Computed values

## MoAlOCl4 in C2/m
HSE06 results
remark: doubtful
largest local spin magnetic moment μ_spin: 0.550 μ_B

## tetragonal TaNb₂Mo₃ in P4/mmm, no. 123
r2SCAN results
ρ(300 K): 4.9 μΩ-cm